{"compound": "O at the coincidence interface of Ru(0001) with Ti-terminated TiN(111)", "system": "one solute atom per 1.01 nm², matched at 16:13 surface cells, rotated by 13.9°, TiN strained by 0.3% and 0.3%", "method": "RPBE", "remark": "not checked against measurements; an idealized interface, with no sites tried inside the TiN", "ΔE_seg for the lowest-energy segregation site, bulk Ru interstitial reference (negative = attractive) [eV]": -3.43}
{"compound": "O at the (20-21)[1-210] symmetric tilt grain boundary in hcp Ru", "system": "substituting for Ru 0.7 Å from the boundary plane, one solute atom per 0.72 nm²", "method": "DFT-r2SCAN", "remark": "this method missed its lab check", "segregation energy with respect to the interstitial solute in bulk Ru (negative if bound) [eV]": -0.19}
{"compound": "H at the coincidence-site interface formed by Ru(0001) and WC-structure TaN(0001) with Ta termination", "system": "most stable interstitial site, one solute atom per 1.01 nm², matched at 16:13 surface cells, rotated by 13.9°, TaN strained by 2.2% and 2.2%", "method": "DFT-r2SCAN", "remark": "not checked against measurements; an idealized interface, with no sites tried inside the TaN", "segregation energy with respect to the interstitial solute in bulk Ru (negative if bound) [eV]": -0.55}